Calculated properties

crystal & symmetry & system & functional & remark & result \\
\hline
intermetallic MoSn2 & #139 & - & r²SCAN & - & lowest optical phonon at the zone centre (negative if imaginary) 149.9 cm⁻¹ \\
Pb3F5I & Cmc21 & at 3 GPa & GGA-PBEsol & - & longest distance from Pb to its first shell of neighbours 2.963 Å; change in volume -6.250 % \\
NiCoS2 (nickel cobalt sulfide) & #164 & - & GGA-PBEsol & - & calculated band gap 0.00 eV \\
Mg3CdZn2Te6 (magnesium cadmium zinc telluride) & #156 & - & GGA-PBE & doubtful: it includes the strain energy of another functional's geometry & energy of formation -0.65 eV per atom \\
Ge2Y2Te5 & P-3m1 & +0.75% biaxial strain in the (0001) plane & rVV10 & without LO-TO splitting & top optical phonon 178 cm⁻¹ \\
Ag3Cu5O4 (silver copper oxide) & #8 & -1.5% biaxial strain in the (001) plane & GGA-PBEsol & - & volume 14.0 Å³ per atom \\
Mg2ZnO3 (magnesium zinc oxide) & #156 & -2.4% biaxial strain in the (0001) plane, other dimensions held & HSE06@PBE & - & calculated smallest direct gap 3.973 eV \\
ordered ZrS0.2Se1.8 & #156 & - & DFT-LDA & doubtful: the gap is so narrow that the bands may be crossed or inverted & calculated band gap 0.03 eV \\
Li2InGaO4 (lithium indium gallium oxide) & #12 & - & vdW-DF & - & mean electron mass 0.37 electron masses \\
ordered Sn0.5Ge0.5Te2 & #36 & - & GGA-PBE & - & volume 33.2 Å³ per atom \\
Te & C2/m & - & PET-MAD-S 1.6 (machine-learned potential) & - & energy relative to the P3221 structure 56.14 meV/atom \\
SiGe5N8 & Pm & +2.4% biaxial strain in the (001) plane & PBE+D3 & - & hole mass (harmonic mean over directions) 1.432 m_e \\